First-principles data

DFT-PBEsol gives Bi solute substituting for Nb at the edge dislocation with Burgers vector 1/2⟨111⟩ in Nb (Im-3m) (Burgers vector b = 1/2⟨111⟩, ξ = ⟨112⟩, glide on (110), linear defect density of 1 per 8.0 Å) a shortest interatomic distance to Bi at the core of 2.88 angstrom, a Löwdin atomic charge of Bi at the dislocation core of -0.13 e, a distance of the lowest-energy site from the dislocation core centre of 1.9 angstrom and an excess Voronoi cell volume at its preferred segregation site in the solute-free core of 12.2 %.